{"compound": "orthorhombic hafnium oxide (HfO2)", "space_group": "No. 29", "system": "Al_Hf defect, charge +1, spin 1, about C1 symmetry, nucleus: O with 3 Hf at 2.04 to 2.12 Å, 2.65 Å from the atom with the most spin", "method": "r²SCAN on HSE06 geometries", "remark": "a lower, rearranged state exists; the electron may be partly the host's own; in a test radical the isotropic part was over 25% off the all-electron value", "isotropic part of the ¹⁷O hyperfine tensor [MHz]": -3.04, "uniaxial hyperfine constant b of the oxygen-17 nucleus (A∥ = a + 2b) [MHz]": -4.22}